Computed values

| formula | space group | case | observed | theory | remark | specific surface energy [J m⁻²] |
|---|---|---|---|---|---|---|
| C4 N4 S3 | Pbcn | (1 0 1) surface plane | - | r²SCAN+rVV10 | - | 0.2 |
| Ag2 S2 Se1 Sn1 | Cmc2_1 | (1 0 0) surface plane | - | r²SCAN+rVV10 | - | 0.3 |
| Ho3 O6 Sc1 | R-3 | (11-23) surface plane | - | r²SCAN+rVV10 | - | 1.7 |
| Ir4 Mn1 | I4/m | (1 2 1) surface plane | - | r²SCAN | - | 2.3 |
| calcite-type GaBO3 | R-3c | (01-18) surface | - | r²SCAN | - | 1.1 |
| Au1 Ca2 Si2 | C2/m | (3 1 -2) surface plane | - | r²SCAN | - | 0.9 |
| Ag1 Mg4 Rh3 | R-3m | (11-20) surface plane | - | r²SCAN | - | 1.5 |
| O6 Pb1 Sr1 Ti2 | Amm2 | (0 1 1) surface plane | - | r²SCAN+U | may be polar | 1.4 |
| In2 Y3 Zn1 | P4/mmm | (2 1 3) surface plane | - | r²SCAN | - | 1.1 |
| O4 Sc2 Y1 | Cmcm | (0 2 3) surface plane | - | r²SCAN | - | 1.3 |
| bcc Fe | Im-3m | (1 1 0) surface plane | Fe (Im-3m): mean surface energy = 2 J/m² | r²SCAN | - | 2.5 |
| Ca5Sb3 | P63/mcm | (0001) surface | - | r²SCAN+rVV10 | - | 0.6 |
| Al1 Cu1 S1 Te1 | Cc | (0 1 0) surface plane | - | r²SCAN | - | 0.4 |
| Au1 Ni1 Sn1 | Pnma | (0 1 0) surface plane, spin polarization neglected | - | r²SCAN | - | 1.1 |
| LiGe2N3 | Cmc21 | (010) surface | - | r²SCAN | - | 1.6 |
| half-Heusler MgNiSb | - | (1 1 1) surface plane, spin polarization neglected | - | r²SCAN | - | 1.1 |
| Be1 Cs1 Sc1 Se3 | Cmcm | (0 1 0) surface plane | - | r²SCAN | - | 0.3 |
| monoclinic FeGe | - | (3 1 -1) surface plane | - | r²SCAN | - | 1.4 |
| Al1 B6 Nb2 | P6/mmm | (0001) surface plane | - | r²SCAN | - | 1.3 |
| Ba1 Ga2 S6 Si1 | P1 | (1 1 0) surface plane | - | r²SCAN | - | 0.5 |
| Al1 Na1 S2 | I-42d | (1 1 0) surface plane | - | r²SCAN+rVV10 | - | 0.7 |
| Ga5 Ni3 Sc2 | Cmc2_1 | (0 1 1) surface plane, spin polarization neglected | - | r²SCAN | - | 1.6 |
| Rh2 Sc1 Si2 | I4/mmm | (1 0 4) surface plane | - | r²SCAN | - | 1.8 |
| B2 Co2 Ta1 | C2/m | (3 1 -2) surface plane | - | r²SCAN | - | 2.7 |
| In2 Se1 Te2 | Cc | (1 1 0) surface plane | - | r²SCAN+rVV10 | may be polar | 0.5 |
| Cr1 Mn1 O6 Y2 | P2_1/c | (2 1 -1) surface plane | - | r²SCAN | - | 1.4 |
| C1 Os1 V2 | P6_3/mmc | (0001) surface plane | - | r²SCAN | - | 2.9 |
| Ca1 O4 Y2 | Pnma | (0 0 1) surface plane | - | r²SCAN | - | 0.9 |
| B4 Mn2 Ti1 | Immm | (1 1 2) surface plane | - | r²SCAN | - | 2.7 |
| S1 Zn1 Zr3 | Cmcm | (1 3 0) surface plane | - | r²SCAN | - | 1.3 |
| LaCo2GeN | Cmcm | (132) surface | - | r²SCAN | - | 1.4 |
| γ-Ni2SiO4 | - | (3 1 1) surface plane | - | r²SCAN+U | - | 2.0 |